First-principles data

1. H2INa [No. 11]: rVV10 electron effective mass 0.50 m_e